First-principles data

| formula | case | theory | remark | shortest bond from adsorbate H to surface Y [Å] | shortest bond from adsorbate Si to surface O [Å] | largest change in Si-H bond length on adsorption [Å] | largest change in Si-Si bond length on adsorption [Å] |
|---|---|---|---|---|---|---|---|
| Si₂H₆ adsorbate on a clean bixbyite Y₂O₃(111) slab | molecular adsorption, coverage 0.52 nm⁻² | r2SCAN+rVV10 | at best metastable, as a reacted form is lower in r2SCAN+rVV10 | 2.34 | 1.69 | 0.184 | 0.048 |